Calculated properties

m-ZrO$_2$($\bar{1}$11) (bare, then O exchanged for 2 Br, 5.3/nm²), recoil ejection of ZrBr2 from the surface, 12.04 eV recoil of ZrBr$_2$ as a whole along the outward surface normal, 2 Zr-O and 2 Zr-Br bonds to the surface, Zr 1.93 Å below the highest atom, 1.33 nm² cell, 0 K, single trajectory, departing fragment = kicked atoms plus any ligands still attached, minus any atoms that broke away
functional: r²SCAN molecular dynamics
remark: may be off, as the trajectory didn't conserve energy well
force opposing the fragment's departure at 167.42 fs: -3.36 eV/Å
force opposing the fragment's departure at 202.58 fs: -0.57 eV/Å
force opposing the fragment's departure at 245.78 fs: -1.13 eV/Å
force opposing the fragment's departure at 292.1 fs: 0.10 eV/Å

hydroxylated monoclinic HfO2(001), with 7.6 bridging OH per nm², then modified (OH replaced by Br: 3.8 per nm²), recoil ejection of HfBr from the surface, kick along the outward normal to the group HfBr as a whole with ligands that it shared with its neighbours, which has 5 Hf-O and 1 Br-Hf bonds to the surface and whose Hf lies 2.60 Å below the highest atom, 1.06 nm² cell at 0 K, one trajectory after a recoil of 11.91 eV, the departing fragment being the kicked atoms with any ligands that hung on them, less any that have broken away
functional: r²SCAN molecular dynamics
remark: may be off, as the trajectory didn't conserve energy well
force opposing the fragment's departure at 17.8 fs: 5.77 eV/Å
force opposing the fragment's departure at 37.3 fs: 5.35 eV/Å
force opposing the fragment's departure at 61.3 fs: 4.38 eV/Å
force opposing the fragment's departure at 91.3 fs: 2.82 eV/Å
force opposing the fragment's departure at 130.3 fs: 2.10 eV/Å
force opposing the fragment's departure at 187.3 fs: 0.85 eV/Å